Calculated properties

At the r²SCAN+rVV10 level, Bi<sub>3</sub>NbMoO<sub>8</sub>Cl<sub>4</sub> [P2<sub>1</sub>/m, monoclinic] shows a net spin moment of 0.0 Bohr magnetons per atom.
According to r²SCANh, AgMg<sub>23</sub>Cd<sub>7</sub>GaO<sub>32</sub> [Cm, monoclinic] has a net spin moment of 0.0 Bohr magnetons per atom.
According to r²SCAN, Ca<sub>2</sub>LaCd<sub>2</sub>Ge<sub>2</sub>O<sub>8</sub>(AsO<sub>4</sub>) [I4<sub>1</sub>/acd, tetragonal] has a net spin moment of 0.0 Bohr magnetons per atom.
At the r²SCAN level, Nb<sub>6</sub>O [P4<sub>2</sub>/mnm, tetragonal] shows a net spin moment of 0.0 Bohr magnetons per atom.
At the r²SCAN level, HfFeAl [Cmcm, orthorhombic] shows a net spin moment of 0.0 Bohr magnetons per atom.
According to r²SCAN, Co2ZnB2 [Pmmn] has a net spin moment of 0.0 Bohr magnetons per atom.
According to r²SCAN, CrTi<sub>2</sub>O<sub>6</sub> [Cmmm, orthorhombic] (remark: the magnetic order is undecided) has a net spin moment of 0.2 Bohr magnetons per atom.
At the r²SCAN level, HfMoC<sub>2</sub> [P6<sub>3</sub>/mmc, hexagonal] shows a net spin moment of 0.0 Bohr magnetons per atom.